First-principles data

We ran r2SCAN on an ordered substitutional alloy with Pb occupying 1/16 of the Ru sites in elemental ruthenium (space group P6₃/mmc) (cell formula Ru₁₅Pb, SG P6̄m2, charge 0, tensile axis [0001], other σ_ij = 0) (remark: run without spin, though a magnetic state lies lower at the highest stress) and found that its volume change at 12.5% tensile strain is 7.1 %, its volume change at 15% tensile strain is 8.5 % and its volume change at 17.5% tensile strain is 9.9 %.